First-principles data

[DFT-r2SCAN] Y10Sn3As3 [P-62m]: electrons per atom (filled shells, As 4s) = 1.5, band centre from the Fermi level (filled shells, As 4s) = -11.32 eV, electrons per atom (filled shells, As 4p) = 3.9, band centre from the Fermi level (filled shells, As 4p) = -3.37 eV
[DFT-r2SCAN] Y3In5 [Cmcm]: electrons per atom (filled shells, Y 4d) = 2.1, band centre from the Fermi level (filled shells, Y 4d) = -1.81 eV, electrons per atom (filled shells, In 5s) = 1.1, band centre from the Fermi level (filled shells, In 5s) = -5.60 eV, electrons per atom (filled shells, In 5p) = 2.1, band centre from the Fermi level (filled shells, In 5p) = -2.53 eV
[DFT-r2SCAN] ScFe2Ge2 [I4/mmm, no. 139]: electrons per atom (filled shells, Sc 3d) = 1.9, band centre from the Fermi level (filled shells, Sc 3d) = -2.14 eV, electrons per atom (filled shells, Fe 3d) = 6.8, band centre from the Fermi level (filled shells, Fe 3d) = -2.84 eV, electrons per atom (filled shells, Ge 4s) = 1.4, band centre from the Fermi level (filled shells, Ge 4s) = -9.66 eV
[DFT-r2SCAN] Bi3W2SbO12 [P1, no. 1]: electrons per atom (filled shells, Bi 6s) = 1.8, band centre from the valence band top (filled shells, Bi 6s) = -8.39 eV, electrons per atom (filled shells, Bi 6p) = 1.3, band centre from the valence band top (filled shells, Bi 6p) = -3.83 eV, electrons per atom (filled shells, W 5d) = 3.1, band centre from the valence band top (filled shells, W 5d) = -5.03 eV
[r2SCAN+U] pyrochlore Ce2Hf2O7: electrons per atom (filled shells, O 2p) = 4.9, band centre from the valence band top (filled shells, O 2p) = -4.32 eV
[DFT-r2SCAN] Ni2PdPtGe2 [P4mm, no. 99]: electrons per atom (filled shells, Ni 3d) = 8.9, band centre from the Fermi level (filled shells, Ni 3d) = -2.35 eV, electrons per atom (filled shells, Pd 4d) = 9.3, band centre from the Fermi level (filled shells, Pd 4d) = -3.79 eV, electrons per atom (filled shells, Pt 5d) = 9.0, band centre from the Fermi level (filled shells, Pt 5d) = -3.97 eV
[DFT-r2SCAN] Gd2Co2Br [P-6m2, no. 187]: electrons per atom (filled shells, Gd 5d) = 2.2, band centre from the Fermi level (filled shells, Gd 5d) = -2.45 eV, electrons per atom (filled shells, Gd 4f) = 7.0, band centre from the Fermi level (filled shells, Gd 4f) = -5.86 eV, electrons per atom (filled shells, Co 3d) = 7.8, band centre from the Fermi level (filled shells, Co 3d) = -2.55 eV
[DFT-r2SCAN] Sc3Se4 [Cmmm, no. 65]: electrons per atom (filled shells, Sc 3d) = 1.8, electrons per atom (filled shells, Se 4p) = 4.7, band centre from the Fermi level (filled shells, Se 4p) = -4.05 eV
[DFT-r2SCAN] Zr4Rh7Ge6 [Im-3m, no. 229]: electrons per atom (filled shells, Ge 4p) = 2.9, band centre from the Fermi level (filled shells, Ge 4p) = -4.04 eV
[DFT-r2SCAN] RhInGa [Pnma]: electrons per atom (filled shells, Rh 4d) = 8.4, band centre from the Fermi level (filled shells, Rh 4d) = -2.59 eV, electrons per atom (filled shells, In 5s) = 1.0, band centre from the Fermi level (filled shells, In 5s) = -5.79 eV, electrons per atom (filled shells, In 5p) = 1.9, band centre from the Fermi level (filled shells, In 5p) = -3.82 eV
[r2SCAN+U] Fe3V2P6O24Te [P1, no. 1]: electrons per atom (filled shells, O 2p) = 5.0, band centre from the valence band top (filled shells, O 2p) = -4.95 eV, electrons per atom (filled shells, Te 5s) = 1.7, band centre from the valence band top (filled shells, Te 5s) = -10.13 eV, electrons per atom (filled shells, Te 5p) = 1.7, band centre from the valence band top (filled shells, Te 5p) = -7.56 eV
[r2SCAN+U] Na2CoV2O4F6·2H2O [P2_1/c, no. 14]: electrons per atom (filled shells, H 1s) = 0.3, band centre from the valence band top (filled shells, H 1s) = -7.66 eV, electrons per atom (filled shells, F 2p) = 5.6, band centre from the valence band top (filled shells, F 2p) = -3.96 eV
[DFT-r2SCAN] cubic Laves phase DyMn2: electrons per atom (filled shells, Dy 5d) = 2.5, band centre from the Fermi level (filled shells, Dy 5d) = -1.70 eV, electrons per atom (filled shells, Mn 3d) = 5.5, band centre from the Fermi level (filled shells, Mn 3d) = -3.31 eV
[DFT-r2SCAN] La2CoAgGa [P2_1/m, no. 11]: electrons per atom (filled shells, Ag 4d) = 9.7, band centre from the Fermi level (filled shells, Ag 4d) = -5.08 eV, electrons per atom (filled shells, Ga 4s) = 1.3, band centre from the Fermi level (filled shells, Ga 4s) = -6.24 eV, electrons per atom (filled shells, Ga 4p) = 2.3, band centre from the Fermi level (filled shells, Ga 4p) = -1.91 eV
[DFT-r2SCAN] Y4ZnSn3 [Pmm2, no. 25]: electrons per atom (filled shells, Sn 5p) = 3.1, band centre from the Fermi level (filled shells, Sn 5p) = -2.38 eV
[DFT-r2SCAN] Pd8Bi2Te [C2/m]: electrons per atom (filled shells, Pd 4d) = 9.4, band centre from the Fermi level (filled shells, Pd 4d) = -2.71 eV, electrons per atom (filled shells, Bi 6s) = 1.7, band centre from the Fermi level (filled shells, Bi 6s) = -11.24 eV, electrons per atom (filled shells, Bi 6p) = 3.1, band centre from the Fermi level (filled shells, Bi 6p) = -3.97 eV